{"compound": "amorphous-phase InGaZnO4", "system": "In atom (bonded to 6 O; to 5 O without the defect; 2.79 Å from the defect) at an O vacancy holding two H (charge 0; as one H on metal and a hydroxyl; the missing O was bonded to 3 In; nearest metals In at 2.0 Å, In at 2.2 Å, In at 2.3 Å, Zn at 3.0 Å and In at 3.2 Å)", "method": "r2SCAN", "remark": "not checked against measurements; a learned potential made the glass; includes a lasting rearrangement of the glass; with the core hole its sign may differ", "initial-state In 1s binding energy relative to the average for indium in the defect-free film [eV]": 0.36, "In 1s binding energy shift in the initial-state approximation, relative to the same atom without the defect [eV]": 0.10}
{"compound": "Cl_O in amorphous In-Ga-Zn-O (In:Ga:Zn = 2:1:1)", "method": "HSE06 (relaxed in HSE06)", "remark": "a learned potential made the glass; not checked against measurements; the sites that gave a value needn't be typical", "standard deviation over sites of the Fermi level, counted upwards from the conduction band minimum, at which the ion takes two electrons and parts into a neutral O vacancy and a distant ion (charge +1) [eV]": 0.27}
{"compound": "SiH3CH3(ads) → CH3(ads) + SiH3(ads) on CoSi2(111) (Si termination, Co precoverage 5.4 nm⁻²)", "system": "1.12 nm² cell", "method": "harmonic transition-state theory on r²SCAN+rVV10//rev-vdW-DF2", "remark": "the same calculation in rev-vdW-DF2 missed its lab check on clean surfaces' barriers; may include the slab's own magnetism; an adsorbed state may be short-lived; it may split as it lands; only an estimate, as no saddle converged", "log10 of the forward rate coefficient in s⁻¹ at 200 °C": 5.7, "log10 of the forward rate coefficient in s⁻¹ at 300 °C": 6.7, "log10 of the forward rate coefficient in s⁻¹ at 400 °C": 7.5}
{"compound": "Hf(CH2)* dissociation to Hf* + CH2* on the Si-terminated (210) surface of HfSi, axes ordered b < c < a", "method": "rev-vdW-DF2", "d_TS(Hf-C), breaking bond [Å]": 3.16, "imaginary frequency of the transition state (magnitude, rigid slab) [cm-1]": 29, "total net Bader charge of the adsorbed species in the TS geometry [e]": -0.71, "zero-point energy contribution to the forward activation barrier [eV]": 0.02}
{"compound": "adsorbed SiH2I2 on hydroxylated bixbyite-type In2O3(111), 3.4 bridging OH/nm²", "system": "coverage 0.56 per nm², reacted: split into SiH2 (on O) and 2 × I (on In), 2 I-Si bonds opened", "method": "ωB97M-V//r²SCAN+rVV10", "remark": "not checked against measurements; other products may be lower", "energy of reactive adsorption from the gas phase, negative for exothermic adsorption [eV]": -3.97}
{"compound": "hydroxylated β-Ga2O3(010) surface (5.8 terminal OH nm⁻², 5.8 bridging OH nm⁻²)", "system": "reaction O-H* + Ga(acac)3 → O-Ga(acac)2* + Hacac (first ligand exchange), 1.37 nm² cell", "method": "HSE06-D3(BJ)//r²SCAN+rVV10", "remark": "not checked against measurements", "reaction energy from separated reactants to separated products [eV]": -0.13, "reaction energy ΔE, separated reactants → separated products, at the most favorable site found [eV]": -0.94, "energy of reaction from isolated reactants to adsorbed products, before any product desorbs [eV]": -1.01, "energy needed to release the adsorbed product into the gas phase [eV]": 0.88}
{"compound": "a 2-atom Zn cluster on α-cristobalite SiO2(101) with 2.4 OSiMe3 and 2.4 OH per nm²", "system": "lowest form found, unreacted with the surface", "method": "r²SCAN+rVV10", "remark": "this method missed its lab check; may include a change of the surface itself; an atom lies within the surface; the flat form isn't level", "E/atom above the bulk metal [eV]": 1.45, "average binding energy per atom of the supported cluster, free-atom reference (positive = bound) [eV]": 0.24}
{"compound": "W2C (tungsten semicarbide)", "space_group": "P-31m", "system": "K-on-W substitution, rich limits set by the pure elements or spontaneous vacancies, ignoring other compounds", "method": "PBEsol on r²SCAN geometries", "remark": "not checked against measurements", "dissolution energy of K from bulk K (W-rich) [eV]": 5.42, "dissolution energy of K from bulk K (C-rich) [eV]": 5.31}